[DFT (PBEsol)] AlHf3N (110) surface in Cmcm, 9.5 Å thick film: DOS near E_F (about ±0.2 eV) = 0.845 states/eV per atom
[DFT (PBEsol)] Cu2GaMnTe4 in I-4, substitutional Sn on the Ga site (Sn_Ga), 1/4 substitution: a-axis lattice constant = 5.983 Å, cell parameter along the c axis = 12.01 Å, mean dopant–neighbour distance over the 4 closest atoms = 2.803 Å, relative variation of the volume per atom = 1.657 %
[DFT-LDA] rock-salt AgCl in Fm-3m, (001) surface, 16.8 Å film: E_vac − E_CBM = 5.09 eV [experimental value: AgCl (Fm-3m): electron affinity = 3 eV]
[DFT (PBEsol)] N2WZr in P-6m2: formation energy from the elements = -0.93 eV per atom